Within r2SCAN+rVV10, cubic SrTiO3(100) deposited on cubic AlAs(100), coincidence cell 2 is found to have an interfacial work of separation of 1.82 J/m2, a shortest nearest-neighbor distance across the interface of 1.82 Å and an interfacial dipole of -1.49 eV.

bcc V(110) deposited on skutterudite CoSb3(110) was studied in r2SCAN+rVV10, where its shortest nearest-neighbor distance across the interface equals 2.20 Å.

Within r2SCAN+rVV10 with HSE06 band edges, cubic TiN(100)/hexagonal Li3As(0001) (remark: this method failed a lab check: a barrier's change between two metals on one substrate) is found to have a φ_Bn of 0.0244 eV and a φ_Bp of 1.06 eV.

tetragonal CoSn2(110) deposited on fluorite-type HgF2(100) was studied in r2SCAN+rVV10, where its shortest nearest-neighbor distance across the interface equals 2.03 Å and its interfacial dipole equals -2.63 eV.

Within r2SCAN+rVV10 with HSE06 band edges, rock-salt CdO(100)/trigonal GaPO4(10-12) is found to have an E_v(CdO) - E_v(GaPO4) of 1.45 eV and an E_c(CdO) - E_c(GaPO4) of -4.38 eV.

orthorhombic Sb2S3(100) deposited on orthorhombic KNbO3(010) was studied in r2SCAN+rVV10, where its interfacial work of separation equals 0.486 J/m2, its shortest nearest-neighbor distance across the interface equals 2.98 Å and its interfacial dipole equals -0.0761 eV.

Within r2SCAN+rVV10, Fm-3m NbC(100) on Fm-3m KCl(100), fit 2 is found to have a shortest nearest-neighbor distance across the interface of 3.07 Å and an interfacial dipole of 0.896 eV.

Within r2SCAN+rVV10, tetragonal Nb5Se4(100) deposited on zinc-blende BeTe(110) is found to have a shortest nearest-neighbor distance across the interface of 2.33 Å and an interfacial dipole of -0.0944 eV.

Pm-3m RuAl(110) on Pm-3m SrTiO3(100) was studied in r2SCAN+rVV10, where its shortest nearest-neighbor distance across the interface equals 1.88 Å and its interfacial dipole equals 0.687 eV.

a film of Pb(111) on ZrO2(−111) (baddeleyite structure) was studied in r2SCAN+rVV10, where its interfacial distance equals 2.48 Å.

cubic NaF(100) deposited on tetragonal CuInSe2(110) was studied in r2SCAN+rVV10, where its interfacial work of separation equals 0.235 J/m2, its shortest nearest-neighbor distance across the interface equals 2.22 Å and its interfacial dipole equals -1.50 eV.

Within r2SCAN+rVV10, Pmn21 AgCd2GaS4(100) on P42/mnm SnO2(110) is found to have an interfacial work of separation of 1.08 J/m2, a shortest nearest-neighbor distance across the interface of 1.92 Å and an interfacial dipole of -0.449 eV.

Within DFT-HSE06, Sr5Cd3Sb3F7 (space group P4/nmm) is found to have a computed band-gap energy of 1.7 eV.

1L-SnSe2/PtTe2 was studied in r2SCAN+rVV10 with HSE06 band edges (remark: this method failed a lab check: a barrier's change between two contacts, against spectra), where its φ_Bn equals 0.173 eV and its φ_Bp equals 1.26 eV.

fcc Au(100)/tetragonal Ba3In2O6(001) was studied in r2SCAN+rVV10 with HSE06 band edges (remark: this method failed a lab check: a barrier's change between two metals on one substrate), where its φ_Bn equals 0.102 eV and its φ_Bp equals 2.01 eV.

cubic CaO(100)/orthorhombic Ca2SiO4(100) was studied in r2SCAN+rVV10 with HSE06 band edges, where its E_v(CaO) - E_v(Ca2SiO4) equals 0.998 eV and its E_c(CaO) - E_c(Ca2SiO4) equals 0.380 eV.

calcium orthostannate (space group Pbam) was studied in DFT-r2SCAN, where its total magnetic moment per atom equals 0.0 μB/atom.

tetragonal MnIr(112)/rhombohedral LaAlO3(11-20) was studied in r2SCAN+rVV10 with HSE06 band edges (remark: this method failed a lab check: a barrier's change between two metals on one substrate), where its φ_Bn equals 2.07 eV and its φ_Bp equals 3.17 eV.

tetragonal MoO2(001) deposited on trigonal SrZn2P2(0001) was studied in r2SCAN+rVV10, where its shortest nearest-neighbor distance across the interface equals 1.95 Å and its interfacial dipole equals -0.438 eV.

Within r2SCAN+rVV10, hexagonal BN(0001) deposited on tetragonal CuGaS2(101) is found to have an interfacial work of separation of 0.268 J/m2, a shortest nearest-neighbor distance across the interface of 3.12 Å and an interfacial dipole of -0.255 eV.

cubic GaSb(110) deposited on orthorhombic LaOS(201) was studied in r2SCAN+rVV10, where its interfacial work of separation equals 0.703 J/m2, its shortest nearest-neighbor distance across the interface equals 1.88 Å and its interfacial dipole equals 1.30 eV.

a MoSSe/ZrSSe heterobilayer was studied in r2SCAN+rVV10, where its interfacial binding energy (E_b) equals 15.8 meV/Å², its interlayer distance equals 3.49 Å and its interfacial dipole equals -0.0923 eV.

InAs(110) covered by PtGe2 was studied in DFT-r2SCAN, where its interface energy equals 0.664 J/m2.

Within DFT-r2SCAN, aluminium tantalate (space group P2/c) is found to have a formation energy of -3.2 eV/atom.

Within r2SCAN+rVV10, Im-3m Li(110) on Pm-3m PrB6(111) is found to have an interfacial work of separation of 1.46 J/m2, a shortest nearest-neighbor distance across the interface of 2.23 Å and an interfacial contact potential of -0.879 eV.

Within r2SCAN+rVV10 with HSE06 band edges, Fm-3m CaO(100) on Pm-3m Ca3PN(100) is found to have an E_v(CaO) - E_v(Ca3PN) of -2.86 eV and an E_c(CaO) - E_c(Ca3PN) of 0.835 eV.

zinc-blende BeTe(110)/cubic Li2AgSb(110) was studied in r2SCAN+rVV10 with HSE06 band edges, where its E_v(BeTe) - E_v(Li2AgSb) equals -1.50 eV and its E_c(BeTe) - E_c(Li2AgSb) equals 0.223 eV.

Within HSE06 + spin-orbit coupling, the In0.1875Ga0.8125As0.25Sb0.75/In0.0625Al0.9375As0.0625Sb0.9375 heterojunction, (001) orientation, at the in-plane lattice constant of In0.0625Al0.9375As0.0625Sb0.9375 is found to have an E_c(In0.0625Al0.9375As0.0625Sb0.9375) - E_c(In0.1875Ga0.8125As0.25Sb0.75) of 0.872 eV, an E_v(In0.1875Ga0.8125As0.25Sb0.75) - E_v(In0.0625Al0.9375As0.0625Sb0.9375) of 0.382 eV, a computed band gap E_g of In0.1875Ga0.8125As0.25Sb0.75 of 0.237 eV and a computed band gap E_g of In0.0625Al0.9375As0.0625Sb0.9375 of 1.49 eV.

fcc Al(111) deposited on trigonal CaMg2As2(0001) was studied in r2SCAN+rVV10, where its shortest nearest-neighbor distance across the interface equals 2.59 Å and its interfacial dipole equals 0.716 eV.

cubic Co2MnSi(110) deposited on cubic CdF2(110), coincidence cell 2 was studied in r2SCAN+rVV10, where its shortest nearest-neighbor distance across the interface equals 1.95 Å and its interfacial dipole equals 0.00802 eV.

cubic ScF3(100) deposited on tetragonal Pb2ZrTiO6(110) [perovskite (100)] was studied in r2SCAN+rVV10, where its interfacial work of separation equals 1.28 J/m2, its shortest nearest-neighbor distance across the interface equals 1.98 Å and its interfacial dipole equals 2.67 eV.

cubic SrO(100)/tetragonal CuInSe2(103) was studied in r2SCAN+rVV10 with HSE06 band edges, where its E_v(SrO) - E_v(CuInSe2) equals -0.962 eV and its E_c(SrO) - E_c(CuInSe2) equals 3.07 eV.